Simulation summary

Task: estimate the r2SCAN+rVV10 with HSE06 band edges result for a S vacancy (V_S) in monoclinic ordered SiSe0.5S1.5 in Cm (Wyckoff site 2a, x = 0.89, y = 0, z = 0.1).
Answer: spectral width of the emission at room temperature (h⁺ capture, initial q = -1) 0.44 eV

Q: What does r2SCAN with HSE06 band edges give for Ga vacancy in luzonite Ga3AlAs4 in P-43m (remark: further charges may be stable)?
A: The luminescence band width at room temperature for capture of an electron by the defect with charge -1 is 0.26 eV.